With r2SCAN+rVV10, we obtain for CoO2 [No. 162] a calculated density of 6.07 g/cm³, an energy above the convex hull of competing phases of 44 meV atom⁻¹, a cohesive energy of 4.69 eV atom⁻¹ and an electronic DOS g(E_F) of 0.08 per eV per atom. With r2SCAN, we obtain for CsRbNa2O2 [No. 99] a calculated density of 4.26 g/cm³, an energy above the convex hull of competing phases of 18 meV atom⁻¹ and a cohesive energy of 2.75 eV atom⁻¹. Calculations on ZnBe2Te3 [No. 44] with r2SCAN+rVV10 yield a calculated density of 5.34 g/cm³, an energy above the convex hull of competing phases of 9 meV atom⁻¹ and a cohesive energy of 3.30 eV atom⁻¹. Calculations on CsSeF7 [No. 146] with r2SCAN yield a calculated density of 3.52 g/cm³, an energy above the convex hull of competing phases of 44 meV atom⁻¹ and a cohesive energy of 3.00 eV atom⁻¹.